Calculated properties

crystal, system, functional, remark, result
aqueous Ge-O scission with Cl⁻ as the etching species (Ge(OH)3-OGe(OH)3 cluster for GeO2), "3 added explicit waters, c(etchant) = 1 mol/L, along the associative path", r2SCAN-D4/SMD//B3LYP-D4, this method missed its lab check, "Gibbs energy of the reactant complex relative to the separated reactants (25 °C) -12.3 kJ/mol; Gibbs energy of the first transition state relative to the separated reactants (Ge-Cl forms, 25 °C) 18.1 kJ/mol; Gibbs energy of the intermediate relative to the separated reactants (adduct, 25 °C) 6.6 kJ/mol; Gibbs energy of the second transition state relative to the separated reactants (Ge-O breaks, 25 °C) 56.4 kJ/mol; Gibbs energy of the product complex relative to the separated reactants (25 °C) 10.2 kJ/mol"
aqueous cleavage of the Ge-N bond of Ge(OH)3-NHGeH3 (a cluster model of germanium oxynitride) by HF with H3O⁺, "3 additional explicit water molecules, 1 M preassociated etchant, associative pathway", r2SCAN-D4/SMD//B3LYP-D4, this method missed its lab check, "Gibbs energy of the reactant complex relative to the separated reactants (25 °C) -23.4 kJ/mol; Gibbs energy of the first transition state relative to the separated reactants (Ge-F forms and H transfer, 25 °C) -19.1 kJ/mol; Gibbs energy of the intermediate relative to the separated reactants (adduct, 25 °C) -56.1 kJ/mol; Gibbs energy of the second transition state relative to the separated reactants (Ge-N breaks, 25 °C) 1.2 kJ/mol; Gibbs energy of the product complex relative to the separated reactants (25 °C) -65.1 kJ/mol"
Zr–N bond cleavage in Zr(OH)3-NHZr(OH)3 (a cluster model of an oxidized zirconium nitride surface) by HF2⁻ in aqueous solution, "microsolvated by 3 extra waters, 1 mol/L etchant, metal binds the entering ligand first", r2SCAN-D4/SMD//B3LYP-D4, "this method missed its lab check; includes the metal's uptake of water; the metal may hold too few waters; forms with a further bridge, which can be much lower, were left out", "Gibbs energy of the reactant complex relative to the separated reactants (25 °C) -106.6 kJ/mol; Gibbs energy of the first transition state relative to the separated reactants (Zr-F forms, 25 °C) -94.4 kJ/mol; Gibbs energy of the first intermediate relative to the separated reactants (with the bond whole and a new group other than water on the metal, 25 °C) -157.4 kJ/mol; Gibbs energy of the second transition state relative to the separated reactants (Zr-F forms, 25 °C) -136.8 kJ/mol; Gibbs energy of the second intermediate relative to the separated reactants (with the bond whole and a new group other than water on the metal, 25 °C) -204.9 kJ/mol; Gibbs energy of the product complex relative to the separated reactants (25 °C) -210.6 kJ/mol"
aqueous cleavage of the In-O bond of In(OH)2(H2O)-OIn(OH)2(H2O) (a cluster model of In2O3) by oxalic acid, "microsolvated by 3 extra waters, 1 mol/L etchant, metal binds the entering ligand first", ωB97M-V/C-PCM//B3LYP-D4, "this method missed its lab check; includes the metal's uptake of water; the metal may hold too few waters; forms with a further bridge, which can be much lower, were left out", "Gibbs energy of the reactant complex relative to the separated reactants (25 °C) -64.7 kJ/mol; Gibbs energy of the first transition state relative to the separated reactants (In-O forms, 25 °C) -21.3 kJ/mol; Gibbs energy of the first intermediate relative to the separated reactants (with the bond whole and a new group other than water on the metal, 25 °C) -116.1 kJ/mol; Gibbs energy of the second transition state relative to the separated reactants (In-O forms, 25 °C) -91.7 kJ/mol; Gibbs energy of the second intermediate relative to the separated reactants (with the bond whole and a new group other than water on the metal, 25 °C) -148.9 kJ/mol; Gibbs energy of the product complex relative to the separated reactants (25 °C) -100.8 kJ/mol"
aqueous-phase Si–Cl scission of Si(OH)3-Cl by the OH⁻ ion, "3 more waters included explicitly, 1 mol dm⁻³ etchant, proceeds directly with no adduct", r2SCAN-D4/SMD//B3LYP-D4, this method missed its lab check, "Gibbs energy of the reactant complex relative to the separated reactants (25 °C) -33.9 kJ/mol; Gibbs energy of the transition state relative to the separated reactants (Si-O forms, Si-Cl breaks and 2 H transfers, 25 °C) 8.6 kJ/mol; Gibbs energy of the product complex relative to the separated reactants (25 °C) -119.9 kJ/mol"
"splitting of the silicon–nitrogen bond of Si(NH2)2-NH in the Si(NH2)2NH(SiH2NH)2 ring, a molecular model of silicon nitride, on reaction with OH⁻ in water", "3 added explicit waters, c(etchant) = 1 mol/L, along the associative path", ωB97M-V/SMD//B3LYP-D4, this method missed its lab check, "Gibbs energy of the reactant complex relative to the separated reactants (25 °C) 31.4 kJ/mol; Gibbs energy of the first transition state relative to the separated reactants (Si-O forms, 25 °C) 60.5 kJ/mol; Gibbs energy of the first intermediate relative to the separated reactants (adduct, 25 °C) 35.3 kJ/mol; Gibbs energy of the second transition state relative to the separated reactants (H transfer, 25 °C) 52.2 kJ/mol; Gibbs energy of the second intermediate relative to the separated reactants (adduct, 25 °C) 17.4 kJ/mol; Gibbs energy of the third intermediate relative to the separated reactants (adduct, 25 °C) 66.4 kJ/mol"
aqueous cleavage of the Si-O bond of Si(OH)2(O⁻)-OSiH3 (a cluster model of SiO2 in an alkali) by water, "model with 3 extra explicit waters, reacting associatively in pure water", DLPNO-CCSD(T)/CBS//B3LYP-D4 plus ωB97M-V/SMD solvation, this method missed its lab check, "Gibbs energy of the reactant complex relative to the separated reactants (25 °C) -13.1 kJ/mol; Gibbs energy of the first transition state relative to the separated reactants (Si-O forms, 25 °C) 42.4 kJ/mol; Gibbs energy of the intermediate relative to the separated reactants (adduct, 25 °C) 9.6 kJ/mol; Gibbs energy of the second transition state relative to the separated reactants (Si-O breaks, 25 °C) 33.8 kJ/mol; Gibbs energy of the product complex relative to the separated reactants (25 °C) -9.8 kJ/mol"
the aqueous cleavage of the Si-N bond of Si(CH3)(OH)2-NHSiH3 (a cluster model of SiCN) by F⁻, "3 further explicit waters, etchant at 1 mol/L, associative path", LC-ωPBE-D3(BJ)/SMD//B3LYP-D4, this method missed its lab check, "Gibbs energy of the reactant complex relative to the separated reactants (25 °C) 27.8 kJ/mol; Gibbs energy of the first transition state relative to the separated reactants (Si-F forms, 25 °C) 61.8 kJ/mol; Gibbs energy of the first intermediate relative to the separated reactants (adduct, 25 °C) 57.4 kJ/mol; Gibbs energy of the second transition state relative to the separated reactants (H transfer, 25 °C) 80.9 kJ/mol; Gibbs energy of the second intermediate relative to the separated reactants (adduct, 25 °C) 75.1 kJ/mol; Gibbs energy of the product complex relative to the separated reactants (25 °C) 8.4 kJ/mol"
Si–N bond rupture upon H3PO4 attack on the silicon nitride model compound Si(OH)3-NH2 in aqueous media, "3 added explicit waters, c(etchant) = 1 mol/L, along the associative path", r2SCAN-D4/SMD//B3LYP-D4, this method missed its lab check, "Gibbs energy of the reactant complex relative to the separated reactants (25 °C) -15.0 kJ/mol; Gibbs energy of the first transition state relative to the separated reactants (Si-O forms, 25 °C) -9.3 kJ/mol; Gibbs energy of the intermediate relative to the separated reactants (adduct, 25 °C) -39.1 kJ/mol; Gibbs energy of the second transition state relative to the separated reactants (Si-N breaks, 25 °C) -13.6 kJ/mol; Gibbs energy of the product complex relative to the separated reactants (25 °C) -80.4 kJ/mol"
aqueous cleavage of the Si-Si bond of SiF-Si across the dimer of a nine-atom cage cut from Si(100) and capped with H (a cluster model of silicon) by HF, "3 added explicit waters, c(etchant) = 1 mol/L, along the associative path", LC-ωPBE-D3(BJ)/SMD//B3LYP-D4, this method missed its lab check, "Gibbs energy of the reactant complex relative to the separated reactants (25 °C) 30.5 kJ/mol; Gibbs energy of the first transition state relative to the separated reactants (Si-F forms and H transfer, 25 °C) 56.4 kJ/mol; Gibbs energy of the first intermediate relative to the separated reactants (adduct, 25 °C) 53.6 kJ/mol; Gibbs energy of the second transition state relative to the separated reactants (Si-Si breaks, 25 °C) 87.7 kJ/mol; Gibbs energy of the second intermediate relative to the separated reactants (with the bond broken and a new group on the center, 25 °C) 81.6 kJ/mol; Gibbs energy of the product complex relative to the separated reactants (25 °C) -64.8 kJ/mol"
wet-etch step in which aqueous HF cleaves the Si-H bond of SiGe (modeled as the cluster Si(GeH3)(SiH3)(OH)-H), "3 added explicit waters, c(etchant) = 1 mol/L, along the associative path", LC-ωPBE-D3(BJ)/SMD//B3LYP-D4, this method missed its lab check, "Gibbs energy of the reactant complex relative to the separated reactants (25 °C) 20.9 kJ/mol; Gibbs energy of the first transition state relative to the separated reactants (Si-F forms and 2 H transfers, 25 °C) 58.3 kJ/mol; Gibbs energy of the intermediate relative to the separated reactants (adduct, 25 °C) 57.2 kJ/mol; Gibbs energy of the second transition state relative to the separated reactants (Si-H breaks and H transfer, 25 °C) 70.5 kJ/mol; Gibbs energy of the product complex relative to the separated reactants (25 °C) -65.2 kJ/mol"
Si–Si bond rupture on H₂O attack in aqueous medium (silicon represented by the cluster Si(OH)2F–SiH3), "model with 3 extra explicit waters, reacting associatively in pure water", LC-ωPBE-D3(BJ)/SMD//B3LYP-D4, this method missed its lab check, "Gibbs energy of the reactant complex relative to the separated reactants (25 °C) 9.5 kJ/mol; Gibbs energy of the first transition state relative to the separated reactants (Si-O forms and H transfer, 25 °C) 54.8 kJ/mol; Gibbs energy of the intermediate relative to the separated reactants (adduct, 25 °C) 50.4 kJ/mol; Gibbs energy of the second transition state relative to the separated reactants (Si-Si breaks and 3 H transfers, 25 °C) 99.8 kJ/mol; Gibbs energy of the product complex relative to the separated reactants (25 °C) -96.6 kJ/mol"
aqueous cleavage of the Si-H bond of Si(SiH3)(PH2)(OH)-H (a cluster model of silicon with phosphorus) by water, "model with 3 extra explicit waters, reacting associatively in pure water", ωB97M-V/C-PCM//B3LYP-D4, this method missed its lab check, "Gibbs energy of the reactant complex relative to the separated reactants (25 °C) 13.6 kJ/mol; Gibbs energy of the intermediate relative to the separated reactants (adduct, 25 °C) 91.3 kJ/mol; Gibbs energy of the second transition state relative to the separated reactants (Si-H breaks and H transfer, 25 °C) 107.0 kJ/mol; Gibbs energy of the product complex relative to the separated reactants (25 °C) -65.0 kJ/mol"
the aqueous cleavage of the Ge-Sn bond of GeF3-SnH3 (a cluster model of GeSn) by F⁻, "3 further explicit waters, etchant at 1 mol/L, associative path", ωB97M-V/SMD//B3LYP-D4, this method missed its lab check, "Gibbs energy of the reactant complex relative to the separated reactants (25 °C) 38.9 kJ/mol; Gibbs energy of the first intermediate relative to the separated reactants (adduct, 25 °C) -0.8 kJ/mol; Gibbs energy of the second transition state relative to the separated reactants (Ge-O forms, 25 °C) 13.3 kJ/mol; Gibbs energy of the second intermediate relative to the separated reactants (adduct, 25 °C) 11.3 kJ/mol; Gibbs energy of the third transition state relative to the separated reactants (Ge-Sn breaks, 25 °C) 112.3 kJ/mol; Gibbs energy of the third intermediate relative to the separated reactants (with the bond broken and a new group on the center, 25 °C) 104.4 kJ/mol"
the aqueous cleavage of the Si-N bond of Si(NH2)3-N(CH3)SiH3 (a cluster model of SiCN) by acid hydrolysis with H3O⁺, "3 further explicit waters, etchant at 1 mol/L, associative path", r2SCAN-D4/SMD//B3LYP-D4, this method missed its lab check, "Gibbs energy of the reactant complex relative to the separated reactants (25 °C) -29.1 kJ/mol; Gibbs energy of the first transition state relative to the separated reactants (Si-O forms, 25 °C) -8.6 kJ/mol; Gibbs energy of the first intermediate relative to the separated reactants (adduct, 25 °C) -25.2 kJ/mol; Gibbs energy of the second transition state relative to the separated reactants (H transfer, 25 °C) -11.0 kJ/mol; Gibbs energy of the second intermediate relative to the separated reactants (adduct, 25 °C) -15.2 kJ/mol; Gibbs energy of the third transition state relative to the separated reactants (2 H transfers, 25 °C) -13.1 kJ/mol"
the aqueous cleavage of the Si-O bond of Si(OH)F2-OSiH3 (a cluster model of SiO2) by HF2⁻, "6 further explicit waters, etchant at 1 mol/L, associative path", LC-ωPBE-D3(BJ)/SMD//B3LYP-D4, this method missed its lab check, "Gibbs energy of the reactant complex relative to the separated reactants (25 °C) 13.8 kJ/mol; Gibbs energy of the first transition state relative to the separated reactants (Si-F forms, 25 °C) 26.3 kJ/mol; Gibbs energy of the first intermediate relative to the separated reactants (adduct, 25 °C) 2.4 kJ/mol; Gibbs energy of the second transition state relative to the separated reactants (Si-F forms and H transfer, 25 °C) 33.4 kJ/mol; Gibbs energy of the second intermediate relative to the separated reactants (adduct, 25 °C) -0.8 kJ/mol; Gibbs energy of the third intermediate relative to the separated reactants (adduct, 25 °C) -0.6 kJ/mol"
"aqueous-phase B–O bond scission by H2O, assisted by H3PO4, in the B(OH)F–OSi(OH)3 cluster model of borosilicate glass", "3 added explicit waters, c(etchant) = 1 mol/L, along the associative path", ωB97M-V/C-PCM//B3LYP-D4, this method missed its lab check, "Gibbs energy of the reactant complex relative to the separated reactants (25 °C) 11.9 kJ/mol; Gibbs energy of the first transition state relative to the separated reactants (B-O forms, 25 °C) 32.5 kJ/mol; Gibbs energy of the first intermediate relative to the separated reactants (adduct, 25 °C) -3.0 kJ/mol; Gibbs energy of the second intermediate relative to the separated reactants (adduct, 25 °C) 21.1 kJ/mol; Gibbs energy of the third transition state relative to the separated reactants (B-O breaks and H transfer, 25 °C) 54.3 kJ/mol; Gibbs energy of the product complex relative to the separated reactants (25 °C) 24.0 kJ/mol"
"silicon nitride wet-etch step in which water, aided by NH3, cleaves the Si-N bond of the model cluster Si(NH2)3-NH2 in aqueous solution", "3 added explicit waters, c(etchant) = 1 mol/L, along the associative path", LC-ωPBE-D3(BJ)/SMD//B3LYP-D4, this method missed its lab check, "Gibbs energy of the reactant complex relative to the separated reactants (25 °C) 15.1 kJ/mol; Gibbs energy of the first intermediate relative to the separated reactants (adduct, 25 °C) 66.9 kJ/mol; Gibbs energy of the second intermediate relative to the separated reactants (adduct, 25 °C) -1.3 kJ/mol; Gibbs energy of the third intermediate relative to the separated reactants (adduct, 25 °C) -0.2 kJ/mol; Gibbs energy of the third transition state relative to the separated reactants (Si-N breaks, 25 °C) 2.6 kJ/mol; Gibbs energy of the product complex relative to the separated reactants (25 °C) -48.1 kJ/mol"
aqueous reaction in which the HO2⁻ anion oxidizes the silicon–tin bond of the SiGeSn model cluster SiH3-SnH3, "3 additional explicit water molecules, 1 M etchant, stepwise oxidation", ωB97M-V/SMD//B3LYP-D4, this method missed its lab check, "Gibbs energy of the reactant complex relative to the separated reactants (25 °C) 16.8 kJ/mol; Gibbs energy of the first transition state relative to the separated reactants (Si-O forms, 25 °C) 30.7 kJ/mol; Gibbs energy of the intermediate relative to the separated reactants (adduct, 25 °C) 18.3 kJ/mol; Gibbs energy of the second transition state relative to the separated reactants (Sn-O forms, Si-Sn breaks, O-O breaks and H transfer, 25 °C) 42.1 kJ/mol; Gibbs energy of the product complex relative to the separated reactants (25 °C) -408.5 kJ/mol"
Ge-Si bond breaking by NH3(aq) in SiGe modeled as a GeH2(SiH3)-SiH3 cluster, "3 more waters included explicitly, 1 mol dm⁻³ etchant, proceeds directly with no adduct", r2SCAN-D4/SMD//B3LYP-D4, this method missed its lab check, "Gibbs energy of the reactant complex relative to the separated reactants (25 °C) 28.8 kJ/mol; Gibbs energy of the intermediate relative to the separated reactants (with the bond broken and a new group on the center, 25 °C) 165.1 kJ/mol; Gibbs energy of the second transition state relative to the separated reactants (2 H transfers, 25 °C) 165.6 kJ/mol; Gibbs energy of the product complex relative to the separated reactants (25 °C) 47.9 kJ/mol"
aqueous reaction in which the HO2⁻ anion oxidizes the germanium–silicon bond of the SiGe model cluster GeH2(SiH3)-SiH3, "2 additional explicit water molecules, 1 M etchant, stepwise oxidation", ωB97M-V/C-PCM//B3LYP-D4, this method missed its lab check, "Gibbs energy of the reactant complex relative to the separated reactants (25 °C) 39.6 kJ/mol; Gibbs energy of the intermediate relative to the separated reactants (with the bond whole, 25 °C) 2.8 kJ/mol; Gibbs energy of the second transition state relative to the separated reactants (Ge-O forms, Ge-Si breaks and O-O breaks, 25 °C) 35.5 kJ/mol; Gibbs energy of the product complex relative to the separated reactants (25 °C) -413.3 kJ/mol"
aqueous cleavage of the Ti-N bond of Ti(OOH)(OH)2-NHTi(OH)3 (a cluster model of titanium nitride in peroxide) by HF with H3O⁺, "explicit solvation by 3 extra waters, 1 molar etchant in preassociated form, bond from metal to entering group formed first", ωB97M-V/C-PCM//B3LYP-D4, "this method missed its lab check; includes the metal's uptake of water; the metal may hold too few waters; forms with a further bridge, which can be much lower, were left out", "Gibbs energy of the reactant complex relative to the separated reactants (25 °C) -3.6 kJ/mol; Gibbs energy of the first transition state relative to the separated reactants (Ti-F forms and H transfer, 25 °C) -10.7 kJ/mol; Gibbs energy of the intermediate relative to the separated reactants (with the bond whole and a new group other than water on the metal, 25 °C) -56.9 kJ/mol; Gibbs energy of the product complex relative to the separated reactants (25 °C) -96.0 kJ/mol"
the aqueous cleavage of the Si-N bond of Si(NHSiH3)F2-NHSiH3 (a cluster model of silicon nitride) by HF2⁻, "3 further explicit waters, etchant at 1 mol/L, associative path", LC-ωPBE-D3(BJ)/SMD//B3LYP-D4, this method missed its lab check, "Gibbs energy of the reactant complex relative to the separated reactants (25 °C) 32.3 kJ/mol; Gibbs energy of the first transition state relative to the separated reactants (Si-F forms, 25 °C) 35.4 kJ/mol; Gibbs energy of the first intermediate relative to the separated reactants (adduct, 25 °C) 2.3 kJ/mol; Gibbs energy of the second transition state relative to the separated reactants (2 H transfers, 25 °C) 19.0 kJ/mol; Gibbs energy of the second intermediate relative to the separated reactants (adduct, 25 °C) 9.0 kJ/mol; Gibbs energy of the third transition state relative to the separated reactants (Si-F forms, 25 °C) 23.8 kJ/mol"
oxidation of the Si–H bond in the SiGe cluster model Si(GeH3)(OH)2–H by HO2⁻ in water, "3 additional explicit water molecules, 1 M etchant, stepwise oxidation", ωB97M-V/SMD//B3LYP-D4, this method missed its lab check, "Gibbs energy of the reactant complex relative to the separated reactants (25 °C) -12.7 kJ/mol; Gibbs energy of the first transition state relative to the separated reactants (Si-O forms, 25 °C) 17.3 kJ/mol; Gibbs energy of the intermediate relative to the separated reactants (adduct, 25 °C) -4.0 kJ/mol; Gibbs energy of the second transition state relative to the separated reactants (H-O forms, Si-H breaks and O-O breaks, 25 °C) 48.9 kJ/mol; Gibbs energy of the product complex relative to the separated reactants (25 °C) -459.3 kJ/mol"
Si-O bond breaking by NH3(aq) in SiO2 modeled as a SiF3-OSiH3 cluster, "3 added explicit waters, c(etchant) = 1 mol/L, along the associative path", ωB97M-V/C-PCM//B3LYP-D4, this method missed its lab check, "Gibbs energy of the reactant complex relative to the separated reactants (25 °C) 30.5 kJ/mol; Gibbs energy of the first intermediate relative to the separated reactants (adduct, 25 °C) 12.1 kJ/mol; Gibbs energy of the second transition state relative to the separated reactants (Si-N forms, 25 °C) 37.2 kJ/mol; Gibbs energy of the second intermediate relative to the separated reactants (adduct, 25 °C) -7.5 kJ/mol; Gibbs energy of the third transition state relative to the separated reactants (2 H transfers, 25 °C) 21.4 kJ/mol; Gibbs energy of the third intermediate relative to the separated reactants (adduct, 25 °C) 11.3 kJ/mol"
aqueous cleavage of the Si-O bond of Si(OSiH3)(OH)2-OSiH3 (a cluster model of SiO2) by water (helped by acetic acid), "3 added explicit waters, c(etchant) = 1 mol/L, along the associative path", r2SCAN-D4/SMD//B3LYP-D4, this method missed its lab check, "Gibbs energy of the reactant complex relative to the separated reactants (25 °C) 8.4 kJ/mol; Gibbs energy of the first transition state relative to the separated reactants (Si-O forms, 25 °C) 59.1 kJ/mol; Gibbs energy of the first intermediate relative to the separated reactants (adduct, 25 °C) 47.1 kJ/mol; Gibbs energy of the second intermediate relative to the separated reactants (adduct, 25 °C) 65.2 kJ/mol; Gibbs energy of the third intermediate relative to the separated reactants (adduct, 25 °C) 69.3 kJ/mol; Gibbs energy of the product complex relative to the separated reactants (25 °C) 25.5 kJ/mol"
the aqueous cleavage of the Si-O bond of Si(OH)2-O in the ring Si(OH)2O(SiH2O)3 (a cluster model of SiO2) by H3PO4, "3 further explicit waters, etchant at 1 mol/L, associative path", PBE0-D3(BJ)/SMD//B3LYP-D4, this method missed its lab check, "Gibbs energy of the reactant complex relative to the separated reactants (25 °C) 18.1 kJ/mol; Gibbs energy of the first transition state relative to the separated reactants (Si-O forms, 25 °C) 57.9 kJ/mol; Gibbs energy of the first intermediate relative to the separated reactants (adduct, 25 °C) 48.4 kJ/mol; Gibbs energy of the second transition state relative to the separated reactants (H transfer, 25 °C) 72.0 kJ/mol; Gibbs energy of the second intermediate relative to the separated reactants (adduct, 25 °C) 65.0 kJ/mol; Gibbs energy of the product complex relative to the separated reactants (25 °C) 21.3 kJ/mol"
Si-O cleavage by aqueous HF/H3PO4 in a Si(OH)2F-OSiH3 cluster representing SiO2, "3 additional explicit water molecules, 1 M preassociated etchant, associative pathway", PBE0-D3(BJ)/SMD//B3LYP-D4, this method missed its lab check, "Gibbs energy of the reactant complex relative to the separated reactants (25 °C) 15.3 kJ/mol; Gibbs energy of the first transition state relative to the separated reactants (Si-F forms, 25 °C) 45.4 kJ/mol; Gibbs energy of the first intermediate relative to the separated reactants (adduct, 25 °C) 23.8 kJ/mol; Gibbs energy of the second transition state relative to the separated reactants (H transfer, 25 °C) 36.1 kJ/mol; Gibbs energy of the second intermediate relative to the separated reactants (adduct, 25 °C) 28.9 kJ/mol; Gibbs energy of the product complex relative to the separated reactants (25 °C) 22.3 kJ/mol"
"the aqueous cleavage of the Si-H bond of SiH-H on an edge of a ten-atom cage cut from silicon and capped with H, as on a (100) face (a cluster model of silicon) by HF", "3 further explicit waters, etchant at 1 mol/L, associative path", PBE0-D3(BJ)/SMD//B3LYP-D4, this method missed its lab check, "Gibbs energy of the reactant complex relative to the separated reactants (25 °C) 25.9 kJ/mol; Gibbs energy of the intermediate relative to the separated reactants (adduct, 25 °C) 77.2 kJ/mol; Gibbs energy of the second transition state relative to the separated reactants (Si-H breaks and H transfer, 25 °C) 75.9 kJ/mol; Gibbs energy of the product complex relative to the separated reactants (25 °C) -14.5 kJ/mol"
Zr–N bond cleavage in ZrF3-NHZr(OH)3 (a cluster model of an oxidized zirconium nitride surface) by HF in aqueous solution, "microsolvated by 3 extra waters, 1 mol/L etchant, metal binds the entering ligand first", r2SCAN-D4/SMD//B3LYP-D4, "this method missed its lab check; includes the metal's uptake of water; the metal may hold too few waters; forms with a further bridge, which can be much lower, were left out", "Gibbs energy of the reactant complex relative to the separated reactants (25 °C) -150.1 kJ/mol; Gibbs energy of the first transition state relative to the separated reactants (Zr-F forms, 25 °C) -122.1 kJ/mol; Gibbs energy of the intermediate relative to the separated reactants (with the bond whole and a new group other than water on the metal, 25 °C) -203.2 kJ/mol; Gibbs energy of the second transition state relative to the separated reactants (Zr-N breaks, 25 °C) -146.5 kJ/mol; Gibbs energy of the product complex relative to the separated reactants (25 °C) -241.0 kJ/mol"
wet-etch step in which aqueous HF cleaves the Si-H bond of SiGe (modeled as the cluster Si(GeH3)2(OH)-H), "3 added explicit waters, c(etchant) = 1 mol/L, along the associative path", PBE0-D3(BJ)/SMD//B3LYP-D4, this method missed its lab check, "Gibbs energy of the reactant complex relative to the separated reactants (25 °C) 11.8 kJ/mol; Gibbs energy of the first transition state relative to the separated reactants (Si-F forms and 2 H transfers, 25 °C) 58.0 kJ/mol; Gibbs energy of the intermediate relative to the separated reactants (adduct, 25 °C) 54.8 kJ/mol; Gibbs energy of the second transition state relative to the separated reactants (Si-H breaks and H transfer, 25 °C) 63.3 kJ/mol; Gibbs energy of the product complex relative to the separated reactants (25 °C) -61.3 kJ/mol"
wet-chemical Si-Ge bond oxidation in SiGe (Si(GeH3)(OH)2-GeH3 cluster) by aqueous H2O2 containing NH3, stepwise oxidation by 1 molar preassociated etchant with 3 added explicit waters, LC-ωPBE-D3(BJ)/SMD//B3LYP-D4, this method missed its lab check, "Gibbs energy of the reactant complex relative to the separated reactants (25 °C) 16.7 kJ/mol; Gibbs energy of the first transition state relative to the separated reactants (Si-O forms and H transfer, 25 °C) 42.7 kJ/mol; Gibbs energy of the intermediate relative to the separated reactants (adduct, 25 °C) 30.8 kJ/mol; Gibbs energy of the second transition state relative to the separated reactants (Ge-O forms, Si-Ge breaks, O-O breaks and H transfer, 25 °C) 62.5 kJ/mol; Gibbs energy of the product complex relative to the separated reactants (25 °C) -440.4 kJ/mol"